H$_2$ on Me-amd-precovered Rh(111) (2.5 Me-amd/nm²), 1.57 nm² cell, Me-amd: N,N'-dimethylacetamidinate
functional: rev-vdW-DF2
remark: it may split as it lands
shortest H–Rh bond length between adsorbate and surface: 1.68 angstrom
H–H bond length in the adsorbate: 0.95 angstrom

H adatom added to Al/Rh-terminated RhAl(110) precovered with H at 7.9 nm⁻², surface cell area 1.01 nm²
functional: rev-vdW-DF2
shortest H–Rh bond length between adsorbate and surface: 1.64 angstrom